{"compound": "fluorine-terminated rutile SnO2(110) at 9.3 F nm⁻²", "system": "reaction SnCl3* + F* + HCl(g) → SnCl4* + HF(g) at a top Sn atom (originally bonded to 5 O and 1 F), in-plane supercell area: 1.29 nm2", "method": "HSE06-D3(BJ)//r2SCAN+rVV10", "remark": "not checked against measurements; a state may be metastable; sensitive to the slab's thickness; the last uptake includes an O atom's return to its site", "reaction energy of the ligand's uptake [eV]": 0.55}
{"compound": "the gas-phase dissociative ionization e⁻ + TiOCl → TiCl + O⁺ + 2 e⁻", "method": "r2SCAN-D4//ωB97X-D3(BJ)", "remark": "not checked against measurements", "thermochemical onset at 0 K [eV]": 20.75}
{"compound": "gaseous P(tBu)Cl2", "system": "name: (tert-butyl)dichlorophosphine", "method": "ωB97M-V//ωB97X-D3(BJ)", "energy of the optimised cation relative to the vertically ionised molecule [eV]": -0.56}
{"compound": "gas-phase dissociative ionization e⁻ + ZnMe2(thf) → ZnMe2⁺ + THF + 2 e⁻", "system": "thf: tetrahydrofuran", "method": "PBE0-D3(BJ)//ωB97X-D3(BJ)", "remark": "not checked against measurements", "thermochemical onset at 0 K [eV]": 9.05}
{"compound": "bare Mo(110) surface", "system": "reaction MoO2Cl2 → MoOCl2* + O* at a full inhibitor layer of CF3COOH (bound by CF3COOH → C2OF3* + O* + ½ H2; 3.9 per nm²), 1.54 nm² periodic slab model", "method": "r2SCAN+rVV10", "remark": "its electronic state is in doubt", "Bader charge of the reacting O atom at the transition state [e]": -1.05}
{"compound": "bond cleavage in Mo(NH)(OH)Cl2* yielding Mo(NH)(OH)Cl* and Cl* on the Mo/N-terminated (001) facet of β-phase Mo2N", "method": "optB88-vdW//rev-vdW-DF2", "remark": "this method puts whole depositions too far uphill; the program warned about an electronic state", "ΔE of reaction with adsorbates at infinite separation [eV]": 0.21}
{"compound": "wurtzite-type GaN with gadolinium substituted on 16.7% of the cation sites", "system": "(0001)-oriented film at -2% epitaxial strain, biaxial, one Ga40Gd8N48 special quasirandom structure, uniform switching through the hexagonal layered (h-BN-type) phase", "method": "r²SCAN", "remark": "the same calculation in r2SCAN+rVV10 missed its lab check; real films switch at far lower fields", "intrinsic coercive field from max. dE/dP along the path, forward switching [MV/cm]": 48.9, "theoretical intrinsic coercivity from the steepest slope of the polarization-reversal path, backward [MV/cm]": 46.2}
{"compound": "vacuum-separated ZrO2 (100) slab containing 8 cation planes and constructed from the tetragonal structure (space group P42/nmc)", "system": "planes indexed in a 3.6 × 3.6 × 5.2 Å lattice, strained by +1.5% along both in-plane axes, bare surfaces", "method": "r2SCAN+rVV10", "remark": "not checked against measurements; it may have no barrier to the lower form; only metastable", "cation interlayer distance d_1,2, counted from the surface and averaged over the two sides of the slab [Å]": 1.458, "cation interlayer distance d_2,3, counted from the surface and averaged over the two sides of the slab [Å]": 1.982, "cation interlayer distance d_3,4, counted from the surface and averaged over the two sides of the slab [Å]": 1.671, "cation interlayer distance d_4,5, counted from the surface and averaged over the two sides of the slab [Å]": 1.893}
{"compound": "wurtzite-type ZnO with lithium substituted on 4.17% and aluminum on 4.17% of the cation sites", "system": "stress-free, Zn44Li2Al2O48 SQS supercell, one configuration, monodomain", "method": "r²SCAN", "remark": "the same calculation in r2SCAN+rVV10 missed its lab check", "d33 [pm/V]": 11.4, "d31 [pm/V]": -5.6, "d15 [pm/V]": -12.4, "effective d33,f of a film clamped by its substrate, along c [pm/V]": 5.84}
{"compound": "native copper oxide modeled as Cu2O(100) with 5.6 bridging OH nm⁻²", "system": "reaction [C4H9S]* + HfCl4 → Cl* + [C4H9S]HfCl3 at a full inhibitor layer of butanethiol (bound by BuSH + OH* → C4H9S* + H2O; 5.6 per nm²), less one molecule per cell,, 1.43 nm² periodic slab model", "method": "r2SCAN+rVV10", "remark": "not checked against measurements", "net reaction energy with reactants and products at infinite separation [eV]": 1.28}
{"compound": "CH3CH2C* dissociation to CH3CHC* + H* over Si-terminated TiSi(210) (lattice constants b < c < a)", "method": "optB88-vdW//rev-vdW-DF2", "remark": "the same calculation in rev-vdW-DF2 missed its lab check", "transition-state energy relative to the adsorbed reactant [eV]": 0.59}
{"compound": "beta-Ga2O3", "space_group": "C2/m", "system": "vacant oxygen site (Vac_O), charge +1, spin 1/2, on the O site with 3 Ga at a mean 1.91 Å, about Cs symmetry, nucleus: O with 4 Ga at 1.92 to 2.09 Å, 4.23 Å from the atom with the most spin", "method": "HSE06", "remark": "this charge is never the stable one", "p-orbital spin population in the atom's PAW sphere [electrons]": 0.010}